Relaxed structures from a DFT study of CH2OH adsorbed on Ru(0001) precovered with 1.3 cod per nm²

They can include metastable forms and reference structures, such as a clean host or a free molecule. Learned potentials proposed many of the starting structures, and made any amorphous part.

A slab (C17H27ORu100), relaxed in rev-vdW-DF2 with the first 50 atoms held:
145
Lattice="13.5531 0 0 -6.7765 11.7373 0 0 0 25" pbc="T T F"
Ru 0 1.565 6
Ru 2.711 1.565 6
Ru 5.421 1.565 6
Ru 8.132 1.565 6
Ru 10.842 1.565 6
Ru -1.355 3.912 6
Ru 1.355 3.912 6
Ru 4.066 3.912 6
Ru 6.777 3.912 6
Ru 9.487 3.912 6
Ru -2.711 6.26 6
Ru 0 6.26 6
Ru 2.711 6.26 6
Ru 5.421 6.26 6
Ru 8.132 6.26 6
Ru -4.066 8.607 6
Ru -1.355 8.607 6
Ru 1.355 8.607 6
Ru 4.066 8.607 6
Ru 6.776 8.607 6
Ru -5.421 10.955 6
Ru -2.711 10.955 6
Ru 0 10.955 6
Ru 2.711 10.955 6
Ru 5.421 10.955 6
Ru 1.355 0.782 8.138
Ru 4.066 0.782 8.138
Ru 6.777 0.782 8.138
Ru 9.487 0.782 8.138
Ru 12.198 0.782 8.138
Ru 0 3.13 8.138
Ru 2.711 3.13 8.138
Ru 5.421 3.13 8.138
Ru 8.132 3.13 8.138
Ru 10.843 3.13 8.138
Ru -1.355 5.477 8.138
Ru 1.355 5.477 8.138
Ru 4.066 5.477 8.138
Ru 6.777 5.477 8.138
Ru 9.487 5.477 8.138
Ru -2.711 7.825 8.138
Ru 0 7.825 8.138
Ru 2.711 7.825 8.138
Ru 5.421 7.825 8.138
Ru 8.132 7.825 8.138
Ru -4.066 10.172 8.138
Ru -1.355 10.172 8.138
Ru 1.355 10.172 8.138
Ru 4.066 10.172 8.138
Ru 6.777 10.172 8.138
Ru 9.475 3.918 10.249
Ru -0.022 1.558 10.273
Ru 2.709 1.565 10.271
Ru 5.417 1.563 10.272
Ru 8.137 1.565 10.263
Ru 10.857 1.556 10.259
Ru -1.352 3.912 10.263
Ru 1.366 3.916 10.281
Ru 4.064 3.933 10.271
Ru 6.767 3.907 10.268
Ru -2.705 6.252 10.262
Ru -0.017 6.267 10.259
Ru 2.723 6.251 10.274
Ru 5.4 6.254 10.269
Ru 8.143 6.266 10.274
Ru -4.051 8.6 10.256
Ru -1.353 8.611 10.256
Ru 1.352 8.6 10.265
Ru 4.061 8.602 10.284
Ru 6.773 8.598 10.283
Ru -5.427 10.968 10.279
Ru -2.701 10.955 10.272
Ru -0.001 10.956 10.265
Ru 2.716 10.967 10.272
Ru 5.423 10.977 10.263
Ru 1.423 0.79 12.32
Ru 4.067 0.774 12.33
Ru 6.786 0.789 12.332
Ru 9.42 0.77 12.324
Ru 5.466 3.064 12.325
Ru 8.124 3.118 12.311
Ru 9.48 5.423 12.31
Ru -1.344 5.515 12.317
Ru -0.04 7.845 12.328
Ru 2.678 7.887 12.325
Ru 8.173 7.851 12.344
Ru -4.046 10.197 12.335
Ru -1.317 10.195 12.324
Ru 1.346 10.151 12.324
Ru 6.795 10.184 12.336
Ru -0.001 3.13 12.352
Ru 2.746 3.108 12.369
Ru 10.815 3.152 12.354
Ru 6.803 5.423 12.352
Ru 1.321 5.497 12.353
Ru -2.73 7.803 12.412
Ru 5.388 7.817 12.361
Ru 4.019 10.196 12.363
Ru 12.218 0.781 12.822
Ru 4.067 5.479 12.823
H -0.308 3.24 14.238
H 2.482 3.329 14.245
H 10.974 3.297 14.193
H 1.308 5.297 14.204
H 6.869 5.662 14.181
H 5.691 7.626 14.215
C -3.861 8.143 14.175
H 4.338 10.047 14.232
H 6.634 10.035 14.176
C 11.372 2.193 14.317
C 2.46 5.484 14.332
C 5.709 5.474 14.317
H 8.585 7.841 14.289
C 6.209 11.123 14.331
C -0.733 2.176 14.408
C 3.19 4.231 14.41
C 4.976 6.723 14.392
C 4.761 11.114 14.4
O -3.895 9.579 14.531
H -2.959 9.861 14.646
H 9.421 1.597 14.915
H 6.164 3.496 14.947
H 2.028 7.478 14.933
H -3.387 7.566 14.989
H -5.404 11.721 14.951
C 0.344 0.058 15.345
C 10.449 1.508 15.312
C 5.577 4.35 15.332
C 2.603 6.621 15.332
C 10.774 0.026 15.55
C -0.005 1.532 15.585
C 4.128 3.901 15.568
C 4.057 7.049 15.568
H 4.114 2.812 15.732
H 3.056 11.213 15.701
H 0.922 2.093 15.787
H 4.087 8.134 15.758
H 10.455 2.068 16.269
H 6.057 4.648 16.285
H 2.115 6.344 16.288
H -6.437 11.226 16.296
H -0.637 1.645 16.483
H 3.72 4.363 16.485
H 4.466 6.566 16.472
H 4.59 11.637 16.474

A slab (C17H27ORu100), relaxed in rev-vdW-DF2 with the first 50 atoms held:
145
Lattice="13.5531 0 0 -6.7765 11.7373 0 0 0 25" pbc="T T F"
Ru 0 1.565 6
Ru 2.711 1.565 6
Ru 5.421 1.565 6
Ru 8.132 1.565 6
Ru 10.842 1.565 6
Ru -1.355 3.912 6
Ru 1.355 3.912 6
Ru 4.066 3.912 6
Ru 6.777 3.912 6
Ru 9.487 3.912 6
Ru -2.711 6.26 6
Ru 0 6.26 6
Ru 2.711 6.26 6
Ru 5.421 6.26 6
Ru 8.132 6.26 6
Ru -4.066 8.607 6
Ru -1.355 8.607 6
Ru 1.355 8.607 6
Ru 4.066 8.607 6
Ru 6.776 8.607 6
Ru -5.421 10.955 6
Ru -2.711 10.955 6
Ru 0 10.955 6
Ru 2.711 10.955 6
Ru 5.421 10.955 6
Ru 1.355 0.782 8.138
Ru 4.066 0.782 8.138
Ru 6.777 0.782 8.138
Ru 9.487 0.782 8.138
Ru 12.198 0.782 8.138
Ru 0 3.13 8.138
Ru 2.711 3.13 8.138
Ru 5.421 3.13 8.138
Ru 8.132 3.13 8.138
Ru 10.843 3.13 8.138
Ru -1.355 5.477 8.138
Ru 1.355 5.477 8.138
Ru 4.066 5.477 8.138
Ru 6.777 5.477 8.138
Ru 9.487 5.477 8.138
Ru -2.711 7.825 8.138
Ru 0 7.825 8.138
Ru 2.711 7.825 8.138
Ru 5.421 7.825 8.138
Ru 8.132 7.825 8.138
Ru -4.066 10.172 8.138
Ru -1.355 10.172 8.138
Ru 1.355 10.172 8.138
Ru 4.066 10.172 8.138
Ru 6.777 10.172 8.138
Ru 5.427 6.26 10.249
Ru 5.409 1.549 10.279
Ru -0.023 1.564 10.264
Ru 2.712 1.552 10.271
Ru 8.115 1.57 10.274
Ru 10.855 1.551 10.264
Ru -1.359 3.905 10.277
Ru 1.346 3.909 10.266
Ru 4.074 3.922 10.269
Ru 6.773 3.922 10.265
Ru 9.476 3.913 10.278
Ru -2.711 6.252 10.274
Ru -0.006 6.262 10.276
Ru 2.721 6.257 10.275
Ru 8.134 6.264 10.268
Ru -4.06 8.6 10.263
Ru -1.358 8.627 10.273
Ru 1.349 8.602 10.259
Ru 4.07 8.595 10.267
Ru 6.777 8.608 10.269
Ru -2.69 10.944 10.255
Ru -0.015 10.94 10.261
Ru -5.444 10.956 10.264
Ru 2.716 10.96 10.266
Ru 5.418 10.971 10.281
Ru 1.345 0.746 12.336
Ru 4.05 0.825 12.323
Ru 9.49 0.828 12.337
Ru 2.753 3.107 12.319
Ru 5.442 3.125 12.321
Ru 8.096 3.153 12.33
Ru 10.812 3.189 12.327
Ru -1.369 5.473 12.328
Ru 6.775 5.477 12.333
Ru 9.488 5.463 12.331
Ru 0.031 7.781 12.324
Ru 2.73 7.846 12.314
Ru 5.426 7.804 12.331
Ru 8.097 7.815 12.321
Ru 1.367 10.114 12.339
Ru 6.812 10.103 12.323
Ru -4.077 10.163 12.333
Ru 6.74 0.822 12.365
Ru -0.059 3.16 12.366
Ru 1.357 5.509 12.352
Ru 4.005 5.472 12.409
Ru -2.701 7.79 12.372
Ru 4.072 10.143 12.361
Ru 12.194 0.781 12.829
Ru -1.345 10.164 12.828
H 7.022 0.599 14.246
H 9.453 0.635 14.186
H 1.416 1.023 14.161
H 0.277 2.99 14.221
C 2.892 5.096 14.195
H -2.941 8.002 14.25
H -4.098 9.941 14.188
H 1.428 10.354 14.171
C 0.264 0.833 14.323
C 10.602 0.815 14.336
H 1.798 5.391 14.337
C -2.956 10.153 14.331
C 0.275 10.174 14.324
H 3.849 10.392 14.271
C -0.448 2.094 14.384
C -2.225 8.901 14.405
C 4.543 11.295 14.433
C -0.45 11.426 14.409
O 2.88 3.657 14.545
H 3.826 3.39 14.618
H 3.375 0.402 14.949
H 10.129 2.8 14.932
H 3.406 5.67 14.987
H 0.76 8.207 14.957
H -6.045 10.608 14.987
C 10.731 1.96 15.327
C 0.155 9.049 15.34
C -2.825 11.282 15.341
C 6.92 11.465 15.36
C -1.378 2.434 15.544
C -1.288 8.573 15.563
C 5.479 10.996 15.599
C -1.378 11.73 15.581
H -1.378 3.526 15.687
H -1.288 7.482 15.714
H 5.415 1.077 15.772
H 5.48 9.911 15.782
H 0.618 0.047 16.309
H 10.263 1.675 16.291
H 0.622 9.355 16.297
H -3.31 10.992 16.295
H -0.956 1.995 16.465
H -1.708 9.017 16.483
H -0.965 11.248 16.485
H 5.06 11.468 16.506

A slab (C17H27ORu100), relaxed in rev-vdW-DF2 with the first 50 atoms held:
145
Lattice="13.5531 0 0 -6.7765 11.7373 0 0 0 25" pbc="T T F"
Ru 0 1.565 6
Ru 2.711 1.565 6
Ru 5.421 1.565 6
Ru 8.132 1.565 6
Ru 10.842 1.565 6
Ru -1.355 3.912 6
Ru 1.355 3.912 6
Ru 4.066 3.912 6
Ru 6.777 3.912 6
Ru 9.487 3.912 6
Ru -2.711 6.26 6
Ru 0 6.26 6
Ru 2.711 6.26 6
Ru 5.421 6.26 6
Ru 8.132 6.26 6
Ru -4.066 8.607 6
Ru -1.355 8.607 6
Ru 1.355 8.607 6
Ru 4.066 8.607 6
Ru 6.776 8.607 6
Ru -5.421 10.955 6
Ru -2.711 10.955 6
Ru 0 10.955 6
Ru 2.711 10.955 6
Ru 5.421 10.955 6
Ru 1.355 0.782 8.138
Ru 4.066 0.782 8.138
Ru 6.777 0.782 8.138
Ru 9.487 0.782 8.138
Ru 12.198 0.782 8.138
Ru 0 3.13 8.138
Ru 2.711 3.13 8.138
Ru 5.421 3.13 8.138
Ru 8.132 3.13 8.138
Ru 10.843 3.13 8.138
Ru -1.355 5.477 8.138
Ru 1.355 5.477 8.138
Ru 4.066 5.477 8.138
Ru 6.777 5.477 8.138
Ru 9.487 5.477 8.138
Ru -2.711 7.825 8.138
Ru 0 7.825 8.138
Ru 2.711 7.825 8.138
Ru 5.421 7.825 8.138
Ru 8.132 7.825 8.138
Ru -4.066 10.172 8.138
Ru -1.355 10.172 8.138
Ru 1.355 10.172 8.138
Ru 4.066 10.172 8.138
Ru 6.777 10.172 8.138
Ru 2.722 10.961 10.243
Ru -0.009 1.561 10.27
Ru 2.71 1.573 10.273
Ru 5.424 1.562 10.265
Ru 8.149 1.559 10.264
Ru 10.835 1.56 10.278
Ru -1.353 3.92 10.266
Ru 1.362 3.923 10.295
Ru 4.06 3.932 10.266
Ru 6.774 3.92 10.277
Ru 9.485 3.914 10.266
Ru 5.397 6.25 10.27
Ru -2.706 6.269 10.255
Ru -0.001 6.27 10.27
Ru 2.731 6.255 10.268
Ru 8.132 6.268 10.278
Ru -4.049 8.602 10.262
Ru -1.359 8.607 10.255
Ru 1.342 8.621 10.279
Ru 4.07 8.602 10.28
Ru 6.788 8.612 10.292
Ru -5.43 10.965 10.278
Ru -2.707 10.957 10.275
Ru 0.016 10.968 10.28
Ru 5.422 10.966 10.258
Ru 4.082 0.75 12.328
Ru 1.408 0.794 12.32
Ru 6.74 0.801 12.32
Ru 0.006 3.137 12.338
Ru 8.129 3.144 12.309
Ru 10.827 3.172 12.324
Ru -1.327 5.521 12.323
Ru 1.288 5.489 12.328
Ru 6.845 5.464 12.324
Ru 9.462 5.453 12.313
Ru -0.049 7.845 12.333
Ru 2.681 7.824 12.347
Ru -1.324 10.203 12.326
Ru 1.346 10.163 12.332
Ru 4.091 10.177 12.314
Ru 6.767 10.173 12.312
Ru 2.676 3.147 12.38
Ru 5.473 3.133 12.355
Ru -2.722 7.81 12.42
Ru 5.446 7.822 12.359
Ru 8.166 7.837 12.368
Ru -4.067 10.216 12.351
Ru 9.475 0.797 12.485
Ru 12.238 0.803 12.459
Ru 4.076 5.477 12.837
H 5.27 2.936 14.179
H 2.996 2.957 14.229
H 10.789 3.603 14.207
H 2.838 7.932 14.202
C -3.871 8.161 14.178
C 12.338 1.991 14.312
H -0.292 2.648 14.346
C 4.86 4.038 14.325
C 3.255 6.846 14.343
H 5.152 7.882 14.263
H 8.578 7.854 14.306
H 4.227 9.898 14.262
C 3.412 4.038 14.39
C 4.704 6.835 14.433
H 1.768 10.81 14.449
C 2.672 11.469 14.409
O -3.903 9.594 14.531
C 12.679 0.612 14.577
C 9.123 1.113 14.628
H 0.211 0.454 14.685
H -2.968 9.875 14.66
H 8.044 1.282 14.754
C 11.172 2.765 14.896
H 1.303 6.247 14.934
H 6.797 4.6 14.989
H -3.383 7.585 14.984
C 3.861 10.713 14.971
C 2.33 6.157 15.333
C 5.76 4.694 15.36
C 9.929 2.086 15.473
C 5.124 11.411 15.486
C 2.659 4.674 15.556
C 5.441 6.177 15.597
H 9.247 2.916 15.731
H -1.958 3.421 15.686
H 1.721 4.119 15.716
H 6.38 6.725 15.776
H 3.474 10.078 15.797
H 5.817 10.595 15.756
H 5.715 4.125 16.31
H 2.334 6.708 16.296
H 11.672 0.19 16.435
H 10.185 1.607 16.434
H 3.261 4.54 16.472
H 4.829 6.303 16.508

A slab (C17H27ORu100), relaxed in rev-vdW-DF2 with the first 50 atoms held:
145
Lattice="13.5531 0 0 -6.7765 11.7373 0 0 0 25" pbc="T T F"
Ru 0 1.565 6
Ru 2.711 1.565 6
Ru 5.421 1.565 6
Ru 8.132 1.565 6
Ru 10.842 1.565 6
Ru -1.355 3.912 6
Ru 1.355 3.912 6
Ru 4.066 3.912 6
Ru 6.777 3.912 6
Ru 9.487 3.912 6
Ru -2.711 6.26 6
Ru 0 6.26 6
Ru 2.711 6.26 6
Ru 5.421 6.26 6
Ru 8.132 6.26 6
Ru -4.066 8.607 6
Ru -1.355 8.607 6
Ru 1.355 8.607 6
Ru 4.066 8.607 6
Ru 6.776 8.607 6
Ru -5.421 10.955 6
Ru -2.711 10.955 6
Ru 0 10.955 6
Ru 2.711 10.955 6
Ru 5.421 10.955 6
Ru 1.355 0.782 8.138
Ru 4.066 0.782 8.138
Ru 6.777 0.782 8.138
Ru 9.487 0.782 8.138
Ru 12.198 0.782 8.138
Ru 0 3.13 8.138
Ru 2.711 3.13 8.138
Ru 5.421 3.13 8.138
Ru 8.132 3.13 8.138
Ru 10.843 3.13 8.138
Ru -1.355 5.477 8.138
Ru 1.355 5.477 8.138
Ru 4.066 5.477 8.138
Ru 6.777 5.477 8.138
Ru 9.487 5.477 8.138
Ru -2.711 7.825 8.138
Ru 0 7.825 8.138
Ru 2.711 7.825 8.138
Ru 5.421 7.825 8.138
Ru 8.132 7.825 8.138
Ru -4.066 10.172 8.138
Ru -1.355 10.172 8.138
Ru 1.355 10.172 8.138
Ru 4.066 10.172 8.138
Ru 6.777 10.172 8.138
Ru 0.001 1.552 10.277
Ru 2.698 1.571 10.27
Ru 5.437 1.561 10.27
Ru 8.119 1.558 10.276
Ru 10.857 1.57 10.266
Ru -1.354 3.912 10.278
Ru 1.359 3.909 10.259
Ru 4.067 3.907 10.271
Ru 6.781 3.903 10.276
Ru 9.482 3.908 10.272
Ru -2.703 6.266 10.254
Ru -0.004 6.256 10.271
Ru 2.718 6.268 10.275
Ru 5.423 6.279 10.263
Ru 8.128 6.269 10.275
Ru -4.067 8.605 10.259
Ru -1.355 8.611 10.253
Ru 1.359 8.605 10.273
Ru 4.09 8.603 10.267
Ru 6.757 8.597 10.265
Ru -2.703 10.949 10.266
Ru -5.412 10.959 10.254
Ru 0.002 10.977 10.277
Ru 2.699 10.958 10.279
Ru 5.413 10.956 10.26
Ru 1.366 0.765 12.323
Ru 12.196 0.816 12.32
Ru 0.019 3.106 12.331
Ru 10.86 3.112 12.32
Ru 2.671 3.15 12.325
Ru 8.149 3.187 12.325
Ru -1.327 5.459 12.345
Ru 1.353 5.466 12.316
Ru 0.03 7.82 12.318
Ru 2.64 7.816 12.321
Ru 8.153 7.837 12.307
Ru -1.401 10.09 12.325
Ru -4.053 10.154 12.311
Ru 4.045 0.74 12.357
Ru 9.52 0.794 12.356
Ru 5.445 3.117 12.363
Ru 4.022 5.476 12.351
Ru 6.813 5.488 12.358
Ru 9.511 5.473 12.353
Ru -2.728 7.819 12.416
Ru 1.317 10.145 12.366
Ru 4.058 10.168 12.351
Ru 6.802 10.193 12.353
Ru 6.783 0.779 12.819
Ru 5.417 7.823 12.826
H 9.526 0.592 14.209
H 3.962 0.994 14.178
H 5.144 2.94 14.214
H 4.221 5.309 14.188
H 6.522 5.357 14.225
C -3.012 6.631 14.169
H 4.351 10.271 14.242
H 6.619 10.33 14.198
C 5.126 0.792 14.313
C 8.375 0.784 14.337
H 9.74 5.81 14.29
C 4.633 6.403 14.329
C 6.225 9.228 14.327
H 1.564 10.368 14.25
C 5.863 2.036 14.387
C 6.081 6.42 14.394
C 4.776 9.207 14.408
C 0.862 11.272 14.414
O -1.78 5.904 14.528
H -1.074 6.585 14.632
H 8.817 2.776 14.934
H 8.174 8.655 14.944
H 2.693 6.962 14.982
H -3.281 7.331 14.982
H -2.125 10.562 14.955
C 8.235 1.924 15.332
C 7.144 8.552 15.333
C -1.527 11.41 15.334
C 3.728 7.068 15.353
C 6.782 2.361 15.563
C 6.824 7.067 15.561
C 4.039 8.555 15.575
C -0.081 10.948 15.568
H 6.758 3.447 15.749
H 7.761 6.516 15.738
H 3.096 9.096 15.749
H -0.075 9.858 15.727
H 8.719 1.648 16.291
H 3.772 6.511 16.311
H 7.123 9.11 16.291
H -2 11.721 16.287
H 6.37 1.883 16.468
H 6.216 6.938 16.474
H 4.647 8.695 16.486
H 0.329 11.402 16.488

A slab (C16H24Ru100), relaxed in rev-vdW-DF2 with the first 50 atoms held:
140
Lattice="13.5531 0 0 -6.7765 11.7373 0 0 0 25" pbc="T T F"
Ru 0 1.565 6
Ru 2.711 1.565 6
Ru 5.421 1.565 6
Ru 8.132 1.565 6
Ru 10.842 1.565 6
Ru -1.355 3.912 6
Ru 1.355 3.912 6
Ru 4.066 3.912 6
Ru 6.777 3.912 6
Ru 9.487 3.912 6
Ru -2.711 6.26 6
Ru 0 6.26 6
Ru 2.711 6.26 6
Ru 5.421 6.26 6
Ru 8.132 6.26 6
Ru -4.066 8.607 6
Ru -1.355 8.607 6
Ru 1.355 8.607 6
Ru 4.066 8.607 6
Ru 6.776 8.607 6
Ru -5.421 10.955 6
Ru -2.711 10.955 6
Ru 0 10.955 6
Ru 2.711 10.955 6
Ru 5.421 10.955 6
Ru 1.355 0.782 8.138
Ru 4.066 0.782 8.138
Ru 6.777 0.782 8.138
Ru 9.487 0.782 8.138
Ru 12.198 0.782 8.138
Ru 0 3.13 8.138
Ru 2.711 3.13 8.138
Ru 5.421 3.13 8.138
Ru 8.132 3.13 8.138
Ru 10.843 3.13 8.138
Ru -1.355 5.477 8.138
Ru 1.355 5.477 8.138
Ru 4.066 5.477 8.138
Ru 6.777 5.477 8.138
Ru 9.487 5.477 8.138
Ru -2.711 7.825 8.138
Ru 0 7.825 8.138
Ru 2.711 7.825 8.138
Ru 5.421 7.825 8.138
Ru 8.132 7.825 8.138
Ru -4.066 10.172 8.138
Ru -1.355 10.172 8.138
Ru 1.355 10.172 8.138
Ru 4.066 10.172 8.138
Ru 6.777 10.172 8.138
Ru -0.023 1.557 10.27
Ru 2.71 1.56 10.276
Ru 5.417 1.563 10.27
Ru 8.136 1.566 10.264
Ru 10.858 1.556 10.261
Ru -1.351 3.912 10.261
Ru 1.366 3.914 10.281
Ru 4.065 3.932 10.271
Ru 6.768 3.908 10.269
Ru 9.475 3.919 10.252
Ru -2.709 6.249 10.274
Ru -0.017 6.265 10.263
Ru 2.723 6.251 10.274
Ru 5.403 6.255 10.27
Ru 8.146 6.268 10.269
Ru -4.068 8.605 10.264
Ru -1.356 8.614 10.275
Ru 1.353 8.601 10.263
Ru 4.06 8.602 10.281
Ru 6.777 8.6 10.271
Ru -5.425 10.963 10.274
Ru -2.703 10.951 10.269
Ru -0.004 10.952 10.266
Ru 2.714 10.967 10.271
Ru 5.421 10.976 10.261
Ru 1.429 0.771 12.325
Ru 4.062 0.76 12.334
Ru 6.789 0.792 12.33
Ru 9.418 0.772 12.325
Ru 5.465 3.059 12.329
Ru 8.126 3.117 12.311
Ru -1.348 5.51 12.32
Ru 9.482 5.464 12.324
Ru -2.716 7.812 12.337
Ru -0.023 7.843 12.329
Ru 8.174 7.849 12.325
Ru 2.68 7.887 12.325
Ru -4.04 10.162 12.325
Ru -1.346 10.175 12.336
Ru 1.346 10.156 12.324
Ru 6.828 10.165 12.349
Ru 0.005 3.121 12.351
Ru 2.749 3.103 12.369
Ru 10.816 3.155 12.356
Ru 6.808 5.436 12.358
Ru 1.325 5.491 12.354
Ru 5.398 7.814 12.362
Ru 4.019 10.196 12.361
Ru 12.219 0.777 12.818
Ru 4.069 5.477 12.817
H -0.295 3.221 14.239
H 2.501 3.327 14.245
H 10.991 3.287 14.195
H 1.316 5.287 14.206
H 6.881 5.684 14.181
H 5.698 7.631 14.212
H 4.333 10.037 14.22
H 6.63 10.009 14.183
C 11.383 2.181 14.316
C 2.467 5.48 14.332
C 5.718 5.482 14.312
C 6.21 11.102 14.324
C -0.723 2.158 14.408
C 3.204 4.232 14.409
C 4.979 6.726 14.386
C 4.762 11.106 14.386
H 9.428 1.586 14.907
H 6.182 3.507 14.944
H 2.028 7.473 14.932
H -5.404 11.676 14.974
C 0.337 0.03 15.35
C 10.455 1.497 15.307
C 5.592 4.359 15.327
C 2.607 6.619 15.329
C 10.779 0.015 15.541
C 0.009 1.511 15.58
C 4.145 3.905 15.565
C 4.06 7.053 15.561
H 4.135 2.816 15.729
H 4.087 8.138 15.749
H 3.061 11.202 15.695
H 0.944 2.062 15.767
H 10.457 2.055 16.264
H 6.071 4.663 16.279
H 2.123 6.341 16.286
H 7.08 11.203 16.303
H -0.611 1.639 16.485
H 3.737 4.364 16.483
H 4.473 6.574 16.466
H 4.598 11.623 16.462
